Calculated properties

Formula & Space group & System & Theory & Remark & Result \\
\hline
Al$_3$PAsSb & P3m1 & pressurized to 6 GPa & PET-MAD-S 1.6 (machine-learned potential) & without LO-TO splitting & ω$_{max}$(Γ) 454 cm⁻¹ \\
ordered Cd$_{0.5}$Zn$_{0.5}$SiO$_3$ & R3 & uniaxial strain ∥ [1$\bar{1}$00]: +3% & DFT (PBEsol) & - & m$_e$* 0.31 m₀ \\
Ti2TaNbSi8 & Cm & -0.5% uniaxial strain along [001] & DFT (PBEsol) & - & computed band gap E$_g$ 0.00 eV \\
HfCrO5 & Pm & - & DFT (PBE) & doubtful & mean bond length between the Cr site and its 6 nearest neighbours 1.878 Å \\
chalcopyrite MgSiAs2 & I-42d & - & DFT (LDA) & - & volume per atom 22.9 Å³/atom \\
GeSi$_3$C$_3$Sn & P3m1 & - & LAK & doubtful: it includes the strain energy of another functional's geometry & E$_{form}$ 0.30 eV atom⁻¹ \\
SnSi$_5$C$_6$ & P3m1 & - & PET-MAD-S 1.6 (machine-learned potential) & - & volume per atom 11.3 Å³/atom \\
TaRuBa$_2$O$_6$ & P4/mmm & - & MACE-MPA-0 (machine-learned potential) & - & lowest zone-center optical phonon frequency (negative if imaginary) 87.09 cm⁻¹ \\
WHfN$_2$ & P$\bar{6}$m2 & - & MACE-MPA-0 (machine-learned potential) & - & E$_{form}$ -0.77 eV atom⁻¹ \\
InB$_5$As$_6$ & Cm & - & MACE-MPA-0 (machine-learned potential) & - & E$_{form}$ 0.15 eV atom⁻¹ \\
W2Mo2BP & P21 & +1% uniaxial strain along [100] & DFT (r2SCAN) & - & lattice parameter a 5.589 Å; cell length b 5.020 Å; lattice parameter c 6.284 Å; density 11.80 g/cm³; average nearest-neighbor distance ⟨d$_{NN}$⟩ 2.282 Å; smallest first-neighbour distance of tungsten 2.249 Å \\
ordered NaTa$_{0.5}$Nb$_{0.5}$O$_3$ & P4/mmm & - & revTPSS & doubtful & m$_e$* 0.38 m₀ \\